r2SCAN meta-GGA run on ordered Zn0.75Cd0.25O2 (space group R-3, rhombohedral) finished: hole effective mass (harmonic mean over directions) = 1.156 m_0
rev-vdW-DF2 run on ordered W0.5Mo0.5Te2 (space group Cmm2, orthorhombic), isolated sheet, 1L finished: hole effective mass (harmonic mean over directions) = 0.518 m_0
r2SCAN+D3(BJ) run on ordered Hf0.5Zr0.5SSe (space group Cm, monoclinic), isolated sheet, 1L finished: hole effective mass (harmonic mean over directions) = 0.232 m_0
AM05 run on CsKMg2Sb2 (space group P4mm) finished: hole effective mass (harmonic mean over directions) = 0.480 m_0